formula, symmetry, functional, formation energy [eV/atom]
hexagonal CsAs4O6Cl, "P6/mmm, hexagonal", r²SCAN+rVV10, -1.49
trigonal NiFe3F8, "P-3m1, trigonal", r²SCAN+U, -2.40
rhombohedral RbZn4Bi3, "R-3m, rhombohedral", PBE, -0.02
rhombohedral LiEuCl3, "R3c, rhombohedral", r²SCAN+rVV10, -2.49
orthorhombic RbMn2AsPo, "Cmcm, orthorhombic", r2SCAN, -0.66
Ti4Ta3V, Im-3m, r2SCAN, 0.13
tetragonal KMnF5, "P4/m, tetragonal", r²SCAN+U, -2.74
monoclinic TaSiTeI7, "C2/m, monoclinic", r²SCAN+D4, -0.40
monoclinic LiCuSbO4, "C2/c, monoclinic", r²SCAN+D4, -1.47
orthorhombic GdNiGe2, "Cmcm, orthorhombic", r2SCAN, -0.74
Ba2InTaO6, Fm-3m, r²SCAN+rVV10, -3.05
orthorhombic TmPdGe, "Imm2, orthorhombic", PBE, -0.96